{"formula": "LaOH", "sg": "R-3m, no. 166", "case": "O-site N (N(O)), 1 in every 8 substituted", "xc": "hybrid DFT (HSE06)", "a-axis lattice constant [angstrom]": 4.048, "c-axis length [angstrom]": 19.96, "mean dopant-site bond length (CN = 4) [angstrom]": 2.444, "relative change in volume per atom [%]": 0.846}